| formula | system | functional | remark | result |
|---|---|---|---|---|
| monoclinic HfO₂ | pair made of Lu at the Hf position and Zr at the Hf position, charge 0, spin 1/2, about C1 symmetry, nucleus: O with 3 Hf at 2.04 to 2.17 Å, 2.7 Å from the atom with the most spin | HSE06 | - | Fermi contact hyperfine coupling a_iso of ¹⁷O -11.3 MHz; ¹⁷O dipolar hyperfine coupling T (A∥ = a_iso + 2T) -12.3 MHz; C_Q(¹⁷O) -1.45 MHz; EFG asymmetry parameter η 0.51; ∫(ρ↑ − ρ↓) dV over the atom's Voronoi cell 0.071 electrons; s-orbital spin population in the atom's PAW sphere 0.002 electrons |
| (001)-stacked superlattice of perovskite-structured BaTiO₃ and BaSnO₃ | 1 and 1 cation planes in turn, stress-free, space group Amm2, pseudocubic axes a ≤ b | LDA | the same calculation in PBEsol on the r2SCAN+rVV10 structure missed its lab check | clamped-ion permittivity ε_∞,a 5.11; b-axis optical permittivity 5.11; ε^∞_cc 5.20 |
| Si on C's site near the interface of nitrided SiO2 on the polar faces of 4H-SiC | 3.1 Å into the 4H-SiC from interface 2, the C face, (000-1), of 4H-SiC against nitrided SiO2, at a site bonded to 4 Si | HSE06 | one site in one model | spin-only total magnetic moment of the supercell, charge state 0 0.00 μ_B; shortest interatomic distance from the Si atom to a bonded neighbor, Si, charge state 0 2.170 angstrom; intrinsic atomic orbital (IAO) partial charge of Si in charge state 0 -0.28 e |
| 2H-AlN | pair made of C at the N position and C at the N position, charge +1, spin 1/2, about Cs symmetry, nucleus: C with 1 C at 1.61 Å and 4 Al at 1.87 to 2.30 Å, part of the defect and with the most spin, mean of 2 alike | PBEsol on HSE06 geometries | this charge is never the stable one | A_iso(¹³C) 11.1 MHz; dipolar part of the ¹³C hyperfine interaction, (A∥ − A_iso)/2 28.1 MHz; ∫(ρ↑ − ρ↓) dV over the atom's Voronoi cell 0.299 electrons |
| one He atom on free-standing monolayer 1H-WS2 with a vacancy of one W and three of its S neighbours (cut from the upper face) | - | transition-state theory on r2SCAN+rVV10 | not checked against measurements; the defect has reconstructed, with an atom moved to another site; rough, by a factor of ten or more; no tunnelling | log10 of the permeation rate per pore in s⁻¹ from the gas at 1 bar and 25 °C -27.0; log10 of the permeation rate prefactor (s⁻¹ per pore, from the gas phase at 1 bar, 25 °C) 6.1; log10 of the permeation rate per pore in s⁻¹ from the gas at 1 bar and 400 °C -8.2; log10 of the permeation rate prefactor (s⁻¹ per pore, from the gas phase at 1 bar, 400 °C) 6.5 |
| single Ga adatom on clean GaAs(110) | - | transition-state theory on rev-vdW-DF2 with r2SCAN+rVV10's prefactor | the same calculation in r2SCAN+rVV10 missed its lab check on barriers; only a scale, as the barrier is under 3 kT | site-to-site jump frequency per path along the easiest direction at 250 °C 9e+10 s⁻¹; site-to-site jump frequency per path along the easiest direction at 400 °C 1.7e+11 s⁻¹ |
| polar orthorhombic (Pca21) Hf0.5Zr0.5O2 with Ba on 3.12% of the cation sites and W on 3.12% of the cation sites | stress-free, one quasi-random Hf15Zr15BaWO64 cell | LDA | not checked against measurements | arithmetic mean of the Voigt and Reuss bulk moduli 210 GPa; shear modulus G (VRH) 105 GPa |
| β-Si₃N₄ | pair made of Ti at the Si position and the H interstitial, net spin 0 μB at charge +1 and 1 μB at charge 0, in a metastable form at charge 0 | DD-r2SCAN | such barriers missed their lab check, and real ones can be far lower | hole capture barrier E_b (classical, CCD, initial charge state q = 0) 1.75 eV; Marcus barrier for hole capture in charge state 0 1.58 eV |